crystal & symmetry & case & functional & remark & result \\
\hline
reaction Al(N(CH3)2)2(Cp)* → Al(N(CH3)2)(Cp)* + N(CH3)2* on Al-terminated D023-ZrAl3(110) & - & - & harmonic transition-state theory on optB88-vdW//rev-vdW-DF2 & the same calculation in rev-vdW-DF2 missed its lab check on barriers & log10(k$_f$/s⁻¹) at 200 °C 8.5; log10(k$_f$/s⁻¹) at 300 °C 9.4; log10(k$_f$/s⁻¹) at 400 °C 10.0; lg(k$_{rev}$/s⁻¹) at 300 °C, site-normalised, unit coverages 3.6; log₁₀ of the surface reaction probability per collision from the gas phase at 300 °C 0.0 \\
amorphous In-Ga-Zn oxide (In:Ga:Zn = 2:1:3) & - & In atom (neighbours O at 2.08, 2.21, 2.24 and 2.27 Å; H at 1.79 Å; nearest metal In at 3.31 Å; 1.79 Å from the defect) at an O vacancy holding one H (charge +1; as H on metal; the missing O was bonded to 3 In and 1 Zn; nearest metals In at 2.0 Å, Zn at 2.3 Å, In at 2.4 Å, In at 2.5 Å and Zn at 2.8 Å) & HSE06 on r²SCAN geometries & such values missed their lab check, which had only other elements; a learned potential made the glass & C_Q(¹¹⁵In) -434 MHz; quadrupolar asymmetry parameter η$_Q$ 0.27 \\
5-fold site on the FeF$_3$(01$\bar{1}$2) surface & - & reaction Fe* + 3 F* + Al(CH3)3(g) → Fe vacancy + FeF2(CH3)(g) + AlF(CH3)2(g) at a top Fe atom (originally bonded to 5 F), 1.33 nm² cell & RPBE//r²SCAN+rVV10 & r2SCAN+rVV10 missed its lab check on which materials etch & net reaction energy per atom removed 1.37 eV \\
N dangling bond (backed by two Si and one Ga) near the interface of Si$_3$N$_4$ on the polar faces of Al$_{0.25}$Ga$_{0.75}$N & - & 1.4 Å into the amorphous Si3N4 from interface 1, the metal face, (0001), of Al0.25Ga0.75N against Si3N4, total charge 0, reaction: N-H + H′2 → N-H′ + HH′ & r²SCAN+rVV10 & one path at one site in one model; not checked against measurements & initial-state energy E$_{IS}$ referenced to the isolated neutral passivated dangling bond and H$_2$(g) 0.34 eV; energy of the final configuration relative to an isolated uncharged passivated centre and one H$_2$ molecule in vacuum 0.34 eV \\
ferroelectric orthorhombic HfO$_2$ & - & Al$_{\mathrm{Hf}}$–Y$_{\mathrm{Hf}}$ complex, in its lowest form at each charge & r²SCAN & its two charges lie on unlike sites or axes; not checked against measurements & transition level ε(0/−2) measured from the VBM 0.60 eV; pressure dependence of the (0/-2) level above E$_V$, d(E$_T$ − E$_V$)/dP -6 meV/GPa; rate of change with pressure of E$_C$ − E$_T$ for the (0/-2) level 17 meV/GPa \\
La$_2$O$_3$(0001) (hexagonal, hydroxylated, 10.0 OH/nm²) & - & Al atom (in CH3Al; bonded to C, and to 3 O of the surface) of the adsorbed product of the step O-H* + O-AlMe2* → (O)2AlMe* + CH4 (earlier: AlMe3 monomer binds at O-H and loses Me as CH4), coverage 0.83 per nm² & HSE06 ΔSCF on r²SCAN+rVV10 geometries & its lab check passed, but had no case like this; one of several forms of this termination; the surface is metastable, as it has a lower form; its calibration, in a metal, may not carry over; the product may have lower forms; a little less sure, as it converged slowly & Al 2p3/2 core ionization energy (relative to the vacuum level of the surface with no adsorbate, calibrated using one experimental peak) 76.18 eV \\
amorphous In-Zn oxide (In:Zn = 5:1) & - & O atom (bonded to 3 In; 3.70 Å from the defect) at interstitial H (charge +1; as a hydroxyl; nearest metals Zn at 2.4 Å, In at 2.7 Å, In at 2.8 Å, In at 3.0 Å and In at 3.5 Å) & LAK on r²SCAN geometries & such values missed their lab check; a learned potential made the glass & nuclear quadrupole coupling constant C_Q of ¹⁷O 4.18 MHz \\
α-cristobalite SiO$_2$(101) with a single-silanol surface concentration of 4.9 × 10¹⁴ cm⁻² & - & reaction O-Zr(NMe2)2(OH)* + H2O → O-Zr(NMe2)(OH)2* + HNMe2 (co-reactant's ligand exchange; following O-H* + Zr(NMe2)4 → O-Zr(NMe2)3* + HNMe2 and then O-Zr(NMe2)3* + H2O → O-Zr(NMe2)2(OH)* + HNMe2; the grafted Zr is bonded to one O and one OH of the surface), 1.63 nm² cell & r²SCAN+rVV10 & - & calculated gap between the highest occupied and lowest unoccupied levels of the unreacted thin slab (surface states included) 3.95 eV; calculated band gap of the thin slab at the transition state (surface states included) 4.02 eV; calculated HOMO–LUMO gap of the thin slab after reaction (including surface states, any gaseous by-product removed) 4.06 eV \\
rhombohedral perovskite AlLaO$_3$ & - & Mg$_{\mathrm{Al}}$–v$_{\mathrm{O}}$ complex, in its lowest form at each charge & HSE06 & rough, as the host's stress is far from linear; not checked against measurements & pressure dependence of the (+1/0) level above E$_V$, d(E$_T$ − E$_V$)/dP -1 meV/GPa; rate of change with pressure of E$_C$ − E$_T$ for the (+1/0) level -8 meV/GPa \\
HF adsorbed on Al/Cu-terminated η2-CuAl(001) (axes b < c < a) & - & - & rev-vdW-DF2 & this method missed its lab check & surface binding energy of the adsorbate, E$_b$ (negative if bound) -0.42 eV \\
CoSi$_2$ & Fm$\bar{3}$m, no. 225 & Cd$_{\mathrm{Si}}$ center, rich limits set by the pure elements or spontaneous vacancies, ignoring other compounds & optB86b-vdW on r²SCAN geometries & not checked against measurements & Cd impurity formation energy in the Co-rich limit, referenced to bulk Cd 1.75 eV; Cd impurity formation energy in the Si-rich limit, referenced to bulk Cd 2.42 eV \\
SrTiO$_3$ in the amorphous state & - & reaction Sr-O + H2 → Sr-H + H-O of one molecule with one Sr-O bond, at one 2.48 Å bond picked as typical, with the attacked Sr bonded to 6 O, and the leaving O to 1 Ti and 3 Sr at angles of 99°, 110° and 149° to the bond, at the transition state & r²SCAN+rVV10 & a learned potential made the glass; other bonds change too; reducing the cations instead may be far more favourable; the attacked bond doesn't fully break & partial charge of the attacked strontium from Bader analysis 1.58 e; q$_{Bader}$(leaving O) -1.30 e; q$_{Bader}$(attacking H of the molecule) -0.65 e; Bader charge of the transferred hydrogen 0.53 e \\
reaction Ir(EtCp)(chd)* → Ir(cyclo[CH2CHCHCHCHCH])(EtCp)* + H* on Ir(211) precovered with 7.7 NH per nm² & - & 1.82 nm² cell, chd: 1,3-cyclohexadiene & RPBE//rev-vdW-DF2 & an adsorbate's ring lies on the surface, and has nearly left its metal; the reactant is unbound in this method, so this means little & E$_a$ from the adsorbed reactant 0.81 eV \\
reaction SiCH3* + H* → CH4* + Si* on Si/Ti-terminated Ti5Si3(0001) & - & - & optB88-vdW//rev-vdW-DF2 & not checked against measurements; the program warned about an electronic state & Δ$_r$E for separately adsorbed species 1.25 eV \\
pre-reaction complex of the gas-phase protolysis Al(C$_2$H$_5$)$_2$(OH) + H$_2$O → Al(C$_2$H$_5$)(OH)$_2$ + C$_2$H$_6$ & - & singlet & ωB97X-D3(BJ) & - & scissile Al–C bond distance 1.97 Å; MBO of the Al–C bond that breaks in the reaction 1.00; scissile H–O bond distance 0.97 Å; MBO of the H–O bond that breaks in the reaction 0.95; aluminum–oxygen distance for the bond that the reaction forms 2.03 Å; Mayer bond order for the aluminum–oxygen bond established in the course of the reaction 0.47 \\
a CuInP2S6-type monolayer of CuInP2Se6 & - & at +2% biaxial strain, in a form with no polar shift, on the polar form's lattice & HSE06 on r²SCAN+rVV10 geometries & not checked against measurements & energy relative to the polar phase 161.61 meV per 10-atom cell \\
a bilayer of GaSe-type In2SSe (Se-In-In-S from the bottom) on GaSe-type In2SSe (S-In-In-Se from the bottom) in AbbA CbbC stacking & - & sites lettered from the bottom, anions in capitals & HSE06 on r²SCAN+rVV10 geometries & not checked against measurements & E$_{VBM}$ relative to the top-surface vacuum level, at k = Γ + 0.22(K − Γ) -6.474 eV; projected weight of the highest-energy valence band state on layer 1 from the bottom 50 %; projected weight of the highest-energy valence band state on layer 2 from the bottom 50 %; conduction band edge at Γ with respect to the vacuum level above the slab -4.453 eV; projected weight of the lowest-energy conduction band state on layer 1 from the bottom 50 %; projected weight of the lowest-energy conduction band state on layer 2 from the bottom 50 % \\
heavily oxygen-doped AlAs (F-43m, 1.4×10²¹ dopant atoms/cm³ on 6.25% of the arsenic sites) & - & periodic array of neutral dopants, at the undoped r2SCAN lattice, site symmetry 3m, no spin-orbit coupling & r²SCAN & not checked against measurements; other states lie between the host-like edges & calculated E$_{LUMO}$ − E$_{HOMO}$ of the doped cell over the sampled k-points 0.134 eV \\
surface reaction Rh(CO)$_2$_ads → Rh(CO)_ads + CO_ads over Rh(111) & - & - & harmonic transition-state theory on optB88-vdW//rev-vdW-DF2 & the same calculation in rev-vdW-DF2 missed its lab check on barriers; a ligand is bound by another atom than usual & log10(k$_f$/s⁻¹) at 200 °C 10.6; log10(k$_f$/s⁻¹) at 300 °C 11.0; log10(k$_f$/s⁻¹) at 400 °C 11.4 \\
the aqueous cleavage of the Si-N bond of Si(NHSiH3)2F-NHSiH3 (a cluster model of silicon nitride) by water (helped by H2SO4) & - & 3 further explicit waters, etchant at 1 mol/L, its parts already together, associative path & r²SCAN-D4/SMD//B3LYP-D4 & this method missed its lab check; no saddle was found, so a constrained structure stands in for it & G$_{rel}$ of the 1st TS (forming Si–O bond, 25 °C, zero at separated reactants) 28.9 kJ/mol \\
short-circuited Co(0001)/wurtzite Al$_{0.75}$Y$_{0.25}$N(0001)/Co(0001) capacitor & - & 8 cation planes thick, ordered alloy with zigzag chains of the rarer cation, hcp Co strained to fit the film, abrupt single-domain model, planes counted from the interface that the polarization points away from & r²SCAN+rVV10 & not checked against measurements & polar cation–anion off-centring along the film normal in cation layer 1 0.57 Å; polar cation–anion off-centring along the film normal in cation layer 2 0.57 Å; polar cation–anion off-centring along the film normal in cation layer 3 0.58 Å; polar cation–anion off-centring along the film normal in cation layer 4 0.58 Å; polar cation–anion off-centring along the film normal in cation layer 5 0.58 Å; polar cation–anion off-centring along the film normal in cation layer 6 0.58 Å \\
H$_3$O⁺-mediated Al–N bond hydrolysis in Al(NH$_2$)$_2$(NH$_3$)–NHAl(NH$_2$)$_2$(NH$_3$) (AlN cluster model) in aqueous solution & - & 3 further explicit waters, etchant at 1 mol/L, hydrolysis & r²SCAN-D4/SMD//B3LYP-D4 & this method missed its lab check; includes the metal's uptake of water; the metal may hold too few waters; forms with a further bridge, which can be much lower, were left out & ΔG$_{RC}$ relative to isolated reactants (T = 25 °C) -368.0 kJ/mol; ΔG(separated reactants → TS) at 25 °C for Al–N rupture -315.4 kJ/mol; Gibbs free energy change from the separated reactants to the product complex at 25 °C -369.9 kJ/mol \\
the gas-phase dissociation Se(NH2)(NEt2)⁺ → Se(NH2) + NEt2⁺ (rearranged) & - & - & ωB97M-V//ωB97X-D3(BJ) & not checked against measurements; the ion is at best metastable & 0 K dissociation energy -0.26 eV \\
the gas-phase abstraction In(CH3)3 + Br → In(CH2)(CH3)2 + HBr & - & - & r²SCAN-D4//ωB97X-D3(BJ) & - & Δ$_r$H(298 K) 36.5 kJ/mol \\
H substituting for one Mo atom at a depth of 1.5 Å in Si-terminated Mo$_3$Si(110) & - & H sits at the side of the vacancy, whose formation is included & BEEF-vdW on rescaled rev-vdW-DF2 geometries & the same calculation in rev-vdW-DF2 missed its lab check on pure metals & substitutional formation energy of H on the Mo site relative to ½ H$_2$(g) and bulk Mo 2.05 eV; impurity segregation energy, E(this site) − E(same site type 4.1 Å deep) -0.27 eV \\
2H-S$_2$W & P6$_3$/mmc, no. 194 & B$_{\mathrm{i}}$ center & HSE06 & a lower state may be missing; a further charge may be stable; this method missed its lab check & most positive thermodynamically stable charge state 1 e \\
diamond (C) & - & Si$_{\mathrm{C}}$–v$_{\mathrm{C}}$ complex, charge 0, spin 1, about D3d symmetry, nucleus: Si with 6 C at 1.98 to 1.99 Å, part of the defect, 1.98 Å from the atom with the most spin & DD-PBE0 on HSE06 geometries & - & integrated spin magnetization in the atom's Voronoi volume 0.037 electrons \\
corundum (Al$_2$O$_3$) & - & C$_{\mathrm{Al}}$ center, charge -1 & HSE06 & - & on-site IFC of C (softest axis) 10.2 eV/Å²; on-site force constant of C along the intermediate principal axis 13.1 eV/Å²; maximum principal value of the onsite force-constant tensor Φ$_{ii}$ of the carbon atom 52.1 eV/Å² \\
the reaction SiF3* → SiF2* + F* on Si-terminated HfSi(210) (axes b < c < a) & - & - & RPBE//rev-vdW-DF2 & not checked against measurements & Δ$_r$E for separately adsorbed species -0.10 eV \\
W-doped InGaZnO$_4$ (R3m, 4% of Ga sites, 4.9×10²⁰ cm⁻³) & - & crystal with Ga and Zn in separate layers, periodic array of neutral dopants, at the undoped r2SCAN lattice, site symmetry 3m, no spin-orbit coupling & TASK on r²SCAN geometries & the same calculation in HSE06 missed its lab check; another form is close in energy, and other methods may prefer it & Fermi energy measured from the top of the valence band 3.382 eV; blue shift of the absorption edge 0.718 eV; optical m* for n-type carriers 0.373 m_e; ω$_p$ (unscreened) 1.35 eV \\
gas-phase protolysis SiH(N(CH3)2)3 + HBr → SiHBr(N(CH3)2)2 + HN(CH3)2 & - & - & transition-state theory with Eckart tunneling on r²SCAN-D4//ωB97X-D3(BJ) & the same calculation in ωB97M-V missed its lab check on rates; overstated, as the saddle lies below the reactants & decadic logarithm of the reaction rate constant in cm³ per molecule per second at 100 °C in the high-pressure limit -11.6; decadic logarithm of the reaction rate constant in cm³ per molecule per second at 200 °C in the high-pressure limit -12.1; decadic logarithm of the reaction rate constant in cm³ per molecule per second at 300 °C in the high-pressure limit -12.4; decadic logarithm of the reaction rate constant in cm³ per molecule per second at 400 °C in the high-pressure limit -12.6 \\
initially bare Mo(110), then modified (added S: 4.8 per nm²) & - & recoil ejection of S from the surface, kick along the outward normal to the S atom, which has 3 S-Mo bonds to the surface and is outermost, 0.84 nm² cell at 0 K, one trajectory after a recoil of 6.297 eV & r²SCAN molecular dynamics & - & highest force resisting the escape of S from the surface 4.15 eV/Å; upward displacement of the S atom at maximum force 0.70 Å; θ$_{exit}$ (from the surface normal, as the S comes clear) 9 °; in-plane kinetic energy of S on leaving the surface 0.01 eV; lattice kinetic energy as the departing S atom clears the slab 0.13 eV; Δr$_{max}$ of the slab atoms as the ejected S comes clear 0.20 Å \\